Calculations on an added Zn atom in NiSi2 [Fm-3m] (having taken the site of one Si, which it pushed off) with DFT (r2SCAN) yield a q_Bader(Zn) of 0.24 e, a magnetic moment on the Zn atom of 0 Bohr magnetons, a relaxation volume of 16.2 Å³, a shortest Zn-Ni interatomic distance of 2.25 Å and a shortest Zn-Si interatomic distance of 2.28 Å.